DFT results

According to BEEF-vdW, the (110) surface of V2Pt3Zn (P4/mmm) (7.7 Å film) has a work function of 4.9 eV. According to optB88-vdW, a neutral Si vacancy (site 3 of 3) in Si4GeSn3 (Pmm2) (32-atom cell, from the pure elements) (remark: doubtful: it includes the strain energy of another functional's geometry) has a ΔE_f of 1.1 eV. According to LDA, LaRu₂Sb₂ (Cmme, orthorhombic) has a DOS near E_F (about ±0.4 eV) of 0.669 states/eV per atom. According to GGA-PBEsol, a TaNbW₂(110) slab (Fm-3m, cubic) (9.1 Å slab) has a DOS near E_F (about ±0.2 eV) of 0.867 states/eV per atom.